Calculations on Na2CrCl4 (#14) with r²SCAN+U yield a mean Bader charge on sodium atoms of 0.89 e, a mean Bader charge on chromium atoms of 1.39 e and a mean Bader charge on chlorine atoms of -0.79 e.